With r²SCAN+rVV10, we obtain for antipolar o-Hf0.25Zr0.75O2 (Pbca) with 12.5% Ga cation substitution compensated by 3.12% vacancies on the O sublattice (0 GPa, Zr21Hf7Ga4O62 quasirandom supercell, single configuration) an effective coordination number of O of 3.3 and an average first-shell bond length of O of 2.116 Å.
With r²SCAN+rVV10, we obtain for HfO2 in the orthorhombic Pbcn structure with 3.12% Ca and 3.12% W substitution on the cation sublattice (0 GPa, Hf30CaWO64 quasirandom supercell, single configuration) an effective coordination number of O of 2.8 and an average first-shell bond length of O of 2.071 Å.
With r²SCAN+rVV10, we obtain for La,Sc-codoped t-ZrO2 (P42/nmc) with 6.25% La and 6.25% Sc on the cation sublattice and 3.12% of O sites vacant for charge compensation (0 GPa, Zr28La2Sc2O62 quasirandom supercell, single configuration) (remark: the tetragonal cell is distorted, and is tetragonal only on average) an effective coordination number of O of 3.4 and an average first-shell bond length of O of 2.157 Å.
With r²SCAN+rVV10, we obtain for t-Hf0.25Zr0.75O2:La (P42/nmc) with 12.5% La on the cation sublattice and 3.12% charge-compensating V_O on the O sublattice (0 GPa, Zr21Hf7La4O62 quasirandom supercell, single configuration) (remark: the tetragonal cell is distorted, and is tetragonal only on average) an effective coordination number of O of 3.3 and an average first-shell bond length of O of 2.167 Å.
Calculations on antipolar o-Hf0.75Zr0.25O2 (Pbca) with 6.25% Ba cation substitution compensated by 3.12% vacancies on the O sublattice (0 GPa, Hf23Zr7Ba2O62 quasirandom supercell, single configuration) with r²SCAN+rVV10 yield an effective coordination number of O of 3.2 and an average first-shell bond length of O of 2.129 Å.
Calculations on layered hexagonal (held flat) ZnO with Na on 4.17% of the cation sites and In on 4.17% of the cation sites (stress-free, one quasi-random Zn44Na2In2O48 cell) with r²SCAN+rVV10 yield an effective coordination number of O of 4.4 and an average first-shell bond length of O of 2.035 Å.
Calculations on polar orthorhombic (Pca21) Hf0.5Zr0.5O2 with Sc on 3.12% of the cation sites and H on 1.56% of the anion sites (stress-free, one quasi-random Zr16Hf15ScO63H cell) with r²SCAN+rVV10 yield an effective coordination number of O of 3.4, an average first-shell bond length of O of 2.136 Å, an effective coordination number of H of 3.0 and an average first-shell bond length of H of 2.182 Å.